Calculated properties

Crystal	System	Method	Remark	Result
bare (100) face of TiN	surface Ti atom (bonded to 5 N, and to F of the adsorbate; 0.2 Å above the adsorbate-free surface's top heavy atom) beside the adsorbed product of the step MoF6 → MoF5* + F*, adsorption density 0.86 nm⁻²	PBEsol ΔSCF on r2SCAN+rVV10 geometries	its lab check passed, but had no case like this; the program warned about the relaxation's electronic state; may be in another magnetic state; the product may have lower forms; may include a change of magnetic state	Ti 2p3/2 CLS relative to the substrate component 0.44 eV
a-InGaZnO₄ (6.9 OH/nm²)	Ti atom (bonded to 4 Cl, and to O of the surface) of intact adsorbed TiCl4, adsorption density 0.86 nm⁻²	PBEsol ΔSCF on r2SCAN+rVV10 geometries	not checked against measurements; one small patch, and a learned potential made the glass; the surface is metastable, as it has a lower form; a bond of the surface opens; less sure, as electrons probably drifted into a level that the hole pulls down; less sure for a transition metal in a compound	titanium 2p3/2 core-electron binding energy shift (ΔCEBE) from Ti bonded to 4 Cl in gaseous TiCl₄ -2.55 eV
pristine (001) facet of C54-type TiSi₂	surface Ti atom (bonded to 8 Si, and to C of the adsorbate; level with the adsorbate-free surface's top heavy atom) beside reacted octafluorocyclobutane (split into F (on Ti), C4F5 (on Ti) and 2 × F (on Si and Ti)), adsorption density 0.64 nm⁻²	PBEsol ΔSCF on r2SCAN+rVV10 geometries	its lab check passed, but had no case like this; the thin slab distorts; the surface is metastable, as it has a lower form; other products may be lower	Ti 2p3/2 CLS relative to the substrate component 0.50 eV
hydroxyl-covered anatase TiO₂(001) with a terminal OH density of 4.7 × 10¹⁴ cm⁻²	surface Ti atom (bonded to 5 O, and to Cl of the adsorbate; 1.6 Å below the adsorbate-free surface's top heavy atom) beside the adsorbed product of the step O-H* + TiCl4 → O-TiCl3* + HCl, adsorption density 0.78 nm⁻²	PBEsol ΔSCF on r2SCAN+rVV10 geometries	its lab check passed, but had no case like this; the real surface's full reconstruction is left out; the product may have lower forms; less sure for a transition metal in a compound	Ti 2p3/2 CLS relative to the substrate component -0.05 eV
hydroxylated monoclinic HfO₂(1̄11) surface (2.3 terminal OH/nm², 2.3 bridging OH/nm²)	Ti atom (bonded to 4 Cl, and to O of the surface) of intact adsorbed TiCl4, adsorption density 0.76 nm⁻²	HSE06 ΔSCF on r2SCAN+rVV10 geometries	not checked against measurements; a bond of the surface opens; less sure, as electrons probably drifted into a level that the hole pulls down; less sure for a transition metal in a compound	titanium 2p3/2 core-electron binding energy shift (ΔCEBE) from Ti bonded to 4 Cl in gaseous TiCl₄ -1.72 eV
bare W(110)	Ti atom (in Cl2Ti; bonded to 2 Cl, and to 4 W of the surface) of reacted TiCl4 (split into Cl2Ti (on W) and 2 × Cl (on W)), coverage 0.88 per nm²	RPBE ΔSCF on r2SCAN+rVV10 geometries	not checked against measurements; other products may be lower; less sure for a transition metal in a compound	ΔBE(Ti 2p3/2) vs. Ti bonded to 4 Cl in gas-phase TiCl₄, after adding the work function Φ of the adsorbate-free surface -5.79 eV
clean NiSi(010) (Pnma setting, b the shortest axis)	Ti atom (in Cl3Ti; bonded to 3 Cl, and to 3 Si and 4 Ni of the surface) of reacted TiCl4 (split into Cl3Ti (on Ni and Si) and Cl (on Si)), adsorption density 0.89 nm⁻²	r2SCAN ΔSCF on r2SCAN+rVV10 geometries	not checked against measurements; the thin slab distorts; the surface is metastable, as it has a lower form; other products may be lower; less sure for a transition metal in a compound	ΔBE(Ti 2p3/2) vs. Ti bonded to 4 Cl in gas-phase TiCl₄, after adding the work function Φ of the adsorbate-free surface -5.70 eV; titanium 2p3/2 chemical shift (initial-state part, relative to titanium bonded to 4 Cl in TiCl₄ vapour, after adding the work function of the surface without adsorbates) -1.82 eV; core-hole screening part of ΔEB(Ti 2p3/2) relative to Ti coordinated by 4 Cl in TiCl₄(g), with the adsorbate-free work function Φ added -3.88 eV
gaseous tetraethoxotitanium (Ti(OEt)4)	Ti atom (bonded to 4 O), isolated, in vacuum	PBEsol ΔSCF on r2SCAN+rVV10 geometries	less sure for a transition metal in a compound	titanium 2p3/2 core-electron binding energy shift (ΔCEBE) from Ti bonded to 4 Cl in gaseous TiCl₄ -2.43 eV
clean Cu(111) surface	Ti atom (in C6H18N3Ti; bonded to 3 N, and to 3 Cu of the surface) of the adsorbed product of the step Ti(NMe2)4 → Ti(NMe2)3* + NMe2*, adsorption density 1.14 nm⁻²	PBEsol ΔSCF on r2SCAN+rVV10 geometries	not checked against measurements; the product may have lower forms; less sure for a transition metal in a compound	core-level Ti 2p3/2 binding-energy shift (relative to Ti bonded to 4 N in gaseous Ti(NMe2)4, after adding the adsorbate-free surface's work function) -0.28 eV
bare (110) face of RuAl	Ti atom (bonded to 4 I, and to 2 Ru and 2 Al of the surface) of intact adsorbed TiI4, adsorption density 1.00 nm⁻²	RPBE ΔSCF on r2SCAN+rVV10 geometries	not checked against measurements; partly dissociated, with a bond stretched by over 18%; at best metastable, as a reacted form is lower; less sure for a transition metal in a compound	core-level Ti 2p3/2 binding-energy shift (relative to Ti bonded to 4 I in gaseous titanium tetraiodide, after adding the adsorbate-free surface's work function) -3.85 eV